Simulation summary

When the indium–boron complex (InSi–BSi) in diamond cubic Si (#227) (charge -1, spin 1/2, about C3v symmetry, nucleus: Si with 1 B at 2.04 Å and 3 Si at 2.39 Å, 2.04 Å from the atom with the most spin, mean of 3 alike) is calculated with HSE06 (remark: the isotropic part lacks core polarization), the principal ²⁹Si hyperfine value (smallest in size) is 15.5 MHz, the principal ²⁹Si hyperfine value (middle in size) is 18.0 MHz and the principal ²⁹Si hyperfine value (largest in size) is 19.0 MHz.